r2SCAN run on triclinic O10P2Sn5 (P-1) finished: electron polaron mass = 2.8 m_e